* Pt₂Ge/BeTe(110) stack: r²SCAN energy per unit interface area 0.703 J/m²